Calculated properties

bare Co(0001) facet, reaction NMe2* → MeN=CH2* + H* (ligand's decomposition on a metal; following HNMe2 → NMe2* + H), cell cross-section 0.84 nm² parallel to the surface | rev-vdW-DF2//r2SCAN+rVV10 (remark: not checked against measurements) | ΔrE: 0.04 eV | ΔEr (product at best site found): -0.18 eV
rutile GeO2, Ge vacancy defect adjacent to As on the Ge site, charge -2, spin 1/2, about C1 symmetry, nucleus: O with 3 Ge at 1.87 to 1.91 Å, 2.67 Å from the atom with the most spin | HSE | ¹⁷O principal hyperfine coupling constant (smallest in magnitude): 0.07 MHz | ¹⁷O principal hyperfine coupling constant (middle by magnitude): -0.17 MHz | ¹⁷O A-tensor eigenvalue of largest magnitude: -10.1 MHz | A_iso^core(¹⁷O): 2.37 MHz